Calculated properties

CeOHI (R-3m)
functional: HSE06+D3(BJ)
remark: without LO-TO splitting
top zone-centre optical mode: 1178 cm-1

Al4HfZrN4 (P2/m)
functional: rVV10
DOS within ~0.4 eV of E_F: 0.289 states/eV per atom
G_Hill: 105.0 GPa
Hill-averaged Young's modulus: 258.9 GPa
Al2ZrN2–Al2HfN2 mixing energy (R-3m endmembers as reference): 0.469 meV atom⁻¹
Poisson's ratio ν_H in the Hill approximation: 0.234
polycrystalline longitudinal elastic wave velocity v_l: 7.054 km s⁻¹